* hydroxylated α-cristobalite SiO2(101) (single silanols, 4.9 OH/nm²), those unreacted O-H bonds that were held in place (5 per cell) around the step O-H* + RuCp2 → O-Ru(C5H5)* + CpH, lateral cell size 1.6 nm²: finite-field PBEsol (remark: not checked against measurements; each bond is taken as a local mode) total IR intensity of their stretching modes before the reaction step (electric field normal to the surface) 35 km/mol